Computed values

crystal	symmetry	system	functional	remark	isotropic ¹⁷⁷Hf hyperfine coupling a [MHz]	axial ¹⁷⁷Hf hyperfine coupling b (A∥ = a + 2b) [MHz]
monoclinic HfO2	P21/c	Sc on Hf's site next to W on Hf's site, charge 0, spin 1/2, about C1 symmetry, nucleus: Hf with 7 O at 2.04 to 2.23 Å, 3.42 Å from the atom with the most spin	PBEsol on HSE06 geometries	hardly checked against measurements for such a metal; the isotropic part lacks core polarization	28.4	1.03